First-principles data

crystal  symmetry  theory  remark  result
RuCrTa2  P4/mmm, #123  SevenNet-0 (machine-learned potential)  -  shear modulus (Hill average) 50.33 GPa; Young's modulus (Hill average) 141.7 GPa; elastic constant C11 326.3 GPa; elastic constant C12 221.7 GPa; elastic constant C13 223.4 GPa; elastic constant C33 320.3 GPa
InCu4Re  F-43m, #216  PBEsol  -  shear modulus (Hill average) 57.32 GPa; Young's modulus (Hill average) 155.7 GPa; elastic constant C11 241.1 GPa; elastic constant C12 153.7 GPa; elastic constant C44 68.72 GPa; Poisson's ratio (Hill average) 0.358
Mo2Ta3  R-3m, #166  SevenNet-0 (machine-learned potential)  -  shear modulus (Hill average) 34.42 GPa; Young's modulus (Hill average) 98.37 GPa; elastic constant C11 271.1 GPa; elastic constant C12 204.2 GPa; elastic constant C13 207.3 GPa; elastic constant C33 293.9 GPa
Cu2HgGeS3Se  Cm  PET-MAD-S 1.6 (machine-learned potential)  -  shear modulus (Hill average) 26.22 GPa; Young's modulus (Hill average) 69.48 GPa; Poisson's ratio (Hill average) 0.325; longitudinal speed of sound in a polycrystal 4.185 km/s; transverse speed of sound in a polycrystal 2.132 km/s; elastic Debye temperature 259.0 K
Cd2Au4YLa5  I4mm, #107  MACE-MPA-0 (machine-learned potential)  -  shear modulus (Hill average) 16.84 GPa; Young's modulus (Hill average) 46.00 GPa; elastic constant C11 85.97 GPa; elastic constant C12 38.35 GPa; elastic constant C13 48.15 GPa; elastic constant C33 72.22 GPa
Pt3NiNb2  C2, #5  PET-OMat-S (machine-learned potential)  -  shear modulus (Hill average) 97.98 GPa; Young's modulus (Hill average) 256.1 GPa; highest zone-centre vibration of the computed cell 243.0 cm⁻¹; energy of mixing from NbPt2 and NbNi2 in the Immm structure -7.798 meV/atom; Poisson's ratio (Hill average) 0.307; longitudinal speed of sound in a polycrystal 4.870 km/s
FeMn  P-6m2, #187  PET-OMAD-S (machine-learned potential)  -  shear modulus (Hill average) 136.4 GPa; Young's modulus (Hill average) 351.8 GPa; elastic constant C11 461.1 GPa; elastic constant C12 219.5 GPa; elastic constant C13 151.6 GPa; elastic constant C33 541.6 GPa
Ge4Sn2S4TeSe  Cm, #8  PET-OMAD-S (machine-learned potential)  -  shear modulus (Hill average) 22.79 GPa; Young's modulus (Hill average) 57.86 GPa; highest zone-centre vibration of the computed cell 245.7 cm⁻¹; energy of mixing from Ge2SnS2Se and Ge2SnS2Te in the P3m1 structure 1.917 meV/atom; Poisson's ratio (Hill average) 0.270; longitudinal speed of sound in a polycrystal 3.686 km/s
SnAgLi2  F-43m, #216  PET-OMAD-S (machine-learned potential)  -  shear modulus (Hill average) 22.21 GPa; Young's modulus (Hill average) 58.35 GPa; elastic constant C11 61.35 GPa; elastic constant C12 47.50 GPa; elastic constant C44 45.91 GPa; Poisson's ratio (Hill average) 0.313
GdFClI  R3m, #160  HSE06+D3(BJ)  -  shear modulus (Hill average) 18.70 GPa; Young's modulus (Hill average) 47.91 GPa; elastic constant C11 107.6 GPa; elastic constant C12 47.35 GPa; elastic constant C13 11.53 GPa; elastic constant C33 35.94 GPa
Ba2AuAs  R-3m  PBEsol  -  shear modulus (Hill average) 13.58 GPa; Young's modulus (Hill average) 35.07 GPa; elastic constant C11 53.32 GPa; elastic constant C12 17.74 GPa; elastic constant C13 24.30 GPa
Cu2AgSbTe4  I-42m, #121  SevenNet-l3i5 (machine-learned potential)  -  shear modulus (Hill average) 10.90 GPa; Young's modulus (Hill average) 30.15 GPa; elastic constant C11 50.46 GPa; elastic constant C12 38.22 GPa; elastic constant C13 38.99 GPa; elastic constant C33 56.81 GPa
InTi4MgN2  P-6m2, #187  PET-MAD-S 1.6 (machine-learned potential)  -  shear modulus (Hill average) 75.27 GPa; Young's modulus (Hill average) 185.4 GPa; elastic constant C11 223.9 GPa; elastic constant C12 49.75 GPa; elastic constant C13 68.08 GPa; elastic constant C33 216.4 GPa
BaSnV2O8  P-3m1  BEEF-vdW  -  shear modulus (Hill average) 27.04 GPa; Young's modulus (Hill average) 71.04 GPa; elastic constant C11 125.4 GPa; elastic constant C12 60.45 GPa; elastic constant C13 34.28 GPa
GaIrTiSc  P4mm, #99  MACE-MPA-0 (machine-learned potential)  -  shear modulus (Hill average) 48.27 GPa; Young's modulus (Hill average) 127.6 GPa; elastic constant C11 186.3 GPa; elastic constant C12 60.66 GPa; elastic constant C13 101.6 GPa; elastic constant C33 178.2 GPa
ThAgLiRb2O4  Cm, #8  SG4  -  shear modulus (Hill average) 21.82 GPa; Young's modulus (Hill average) 57.03 GPa; highest zone-centre vibration of the computed cell 602.8 cm⁻¹; Poisson's ratio (Hill average) 0.307; longitudinal speed of sound in a polycrystal 3.568 km/s; transverse speed of sound in a polycrystal 1.883 km/s
ZnTi2  P63/mmc, #194  MACE-MPA-0 (machine-learned potential)  -  shear modulus (Hill average) 57.91 GPa; Young's modulus (Hill average) 148.0 GPa; elastic constant C11 197.9 GPa; elastic constant C12 83.91 GPa; elastic constant C13 60.36 GPa; elastic constant C33 194.3 GPa
LuPt3B  P4mm  PET-OMAD-S (machine-learned potential)  -  shear modulus (Hill average) 50.89 GPa; Young's modulus (Hill average) 140.2 GPa; elastic constant C11 244.4 GPa; elastic constant C12 174.6 GPa; elastic constant C13 154.6 GPa; elastic constant C33 251.1 GPa
Cu2Au3  Immm, #71  SevenNet-0 (machine-learned potential)  doubtful: it relaxed to a cell whose proportions differ from the given one's by over 8%  shear modulus (Hill average) 18.83 GPa; Young's modulus (Hill average) 53.95 GPa; Poisson's ratio (Hill average) 0.432; longitudinal speed of sound in a polycrystal 3.228 km/s; transverse speed of sound in a polycrystal 1.114 km/s; elastic Debye temperature 150.6 K
GaHg2CuSe2S2  P1, #1  PET-OMAD-S (machine-learned potential)  -  shear modulus (Hill average) 20.61 GPa; Young's modulus (Hill average) 55.71 GPa; highest zone-centre vibration of the computed cell 323.9 cm⁻¹; energy of mixing from CuHg2GaSe4 and CuHg2GaS4 in the I-4 structure 2.201 meV/atom; Poisson's ratio (Hill average) 0.351; longitudinal speed of sound in a polycrystal 3.637 km/s
Ti6CN5  P-31m, #162  PET-MAD-S 1.6 (machine-learned potential)  -  shear modulus (Hill average) 170.3 GPa; Young's modulus (Hill average) 418.0 GPa; elastic constant C11 513.7 GPa; elastic constant C12 127.6 GPa; elastic constant C13 109.8 GPa; elastic constant C33 579.7 GPa
Al2CuPt  I-4m2, #119  SevenNet-l3i5 (machine-learned potential)  -  shear modulus (Hill average) 16.90 GPa; Young's modulus (Hill average) 48.88 GPa; elastic constant C11 195.0 GPa; elastic constant C12 160.4 GPa; elastic constant C13 116.3 GPa; elastic constant C33 202.1 GPa
CsKTa2O6  Fm-3m  SevenNet-0 (machine-learned potential)  -  shear modulus (Hill average) 116.9 GPa; Young's modulus (Hill average) 290.4 GPa; highest zone-centre vibration of the computed cell 840.9 cm⁻¹; Poisson's ratio (Hill average) 0.242; longitudinal speed of sound in a polycrystal 6.699 km/s; transverse speed of sound in a polycrystal 3.910 km/s
ordered AgGaTe1.5S0.5  C2, #5  PET-OMAD-S+D3(BJ) (machine-learned potential)  -  shear modulus (Hill average) 15.47 GPa; Young's modulus (Hill average) 40.96 GPa; highest zone-centre vibration of the computed cell 329.6 cm⁻¹; energy of mixing from AgGaS2 and AgGaTe2 in the I-42d structure 12.02 meV/atom; Poisson's ratio (Hill average) 0.324; longitudinal speed of sound in a polycrystal 3.107 km/s